DFT results

Q: What does PBEsol give for a nitrogen atom occupying an oxygen lattice site (N_{O}) in Y₄ZnP₄O in P-43m (1 in 4)?
A: The a-axis lattice constant is 5.844 Å, the average distance from the dopant site to its 4 nearest neighbors is 2.200 Å and the relative variation of the volume per atom is -0.008 %.

Q: What does PBEsol give for a neutral oxygen self-interstitial (Oᵢ) in manganese(II) metaphosphate in P-31m (27-atom cell, from the pure elements)?
A: The E_form is 2.95 eV.